Computed values

- trigonal Sm₂HfN₃ (P3̄m1, trigonal): r²SCAN (remark: 4f moments left out) magnetization M 0.0 μ_B/atom
- orthorhombic Ba₂Ta₂O₇ (Cmcm, orthorhombic): r²SCAN formation energy per atom -3.3 eV per atom
- cubic Laves phase SrIr₂, (111) surface: r²SCAN work function φ 2.4 eV
- monoclinic Li₂Sr₃Al₂ON₄ (P2₁/c, monoclinic), site: Sr1: r2SCAN+U ΔSCF, scaled to measurement energy of the first 4f→5d absorption band of Ce³⁺ 2.07 eV, photon energy of Ce(III) 5d-4f luminescence 1.77 eV
- tetragonal V₂WO₆ (P4₂/mnm, tetragonal): r2SCAN+U shear modulus of elasticity 100 GPa, modulus of elasticity in tension 261 GPa
- orthorhombic LaTi₃NbN₅ (Pmmn, orthorhombic): r2SCAN, harmonic r2SCAN frequency of the lowest optical mode at Γ (negative values denote imaginary frequencies) 59 cm-1, highest q = 0 phonon frequency from the analytic part of the r2SCAN dynamical matrix 562 cm-1, lowest cell-doubling phonon frequency (r2SCAN, negative if imaginary) 24 cm-1, wavenumber of the largest imaginary mode at the r²SCAN level (written as negative, 0 if absent) 0 cm-1, maximum phonon frequency (r2SCAN) 652 cm-1, average phonon frequency ⟨ω⟩ calculated with r2SCAN 344 cm-1
- triclinic Na₃Li(C₂O₄)₂ (P1, triclinic): r²SCAN bulk modulus B 35 GPa
- cubic Ba₂Pd₆Si (Fm3̄m, cubic): r²SCAN formation energy per atom -0.6 eV per atom